Calculated properties

| compound | space group | system | method | work function Φ [eV] | lab value |
|---|---|---|---|---|---|
| tetragonal LaIr2As2 | P4/nmm | (100) facet, slab thickness = 4.3 Å | PBE | 4.02 | - |
| L12 Co3Pt | - | (111) facet, slab thickness = 4.2 Å | r2SCAN | 5.04 | - |
| orthorhombic titanium monosilicide | Cmmm | (010) facet, slab thickness = 8.4 Å | vdW-DF-cx | 3.75 | - |
| iron(II) sulfide | - | free-standing 2D crystal | LDA | 5.10 | - |
| CuSe2 | Pnnm | (010) surface, 9.3 Å film | PBE | 5.13 | - |
| W2Mo | P-3m1 | (10-10) surface, 11.6 Å film | LDA | 4.11 | - |
| orthorhombic Ti2CoNiSi2 | Pmn2_1 | (100) facet, slab thickness = 7.3 Å | PBE | 4.45 | - |
| half-Heusler LuAuSn | - | (110) facet, slab thickness = 9.3 Å | r2SCAN+D3(BJ) | 4.04 | - |
| tetragonal LaNi2Ge2 | I4/mmm | (100) facet, slab thickness = 6.2 Å | LDA | 4.03 | - |
| monoclinic ordered Zr0.5Ti0.5Se2 | P2/m | free-standing 2D crystal, layer count 1 | PBE+D3(BJ) | 5.32 | - |
| dhcp Al | P63/mmc | (0001) surface, 11.8 Å film | PBEsol+D3(BJ) | 4.12 | Al (α-Al, fcc, Fm-3m): work function 4.28 eV |
| Ti3SnS8 | - | free-standing 2D crystal | PBE | 6.17 | - |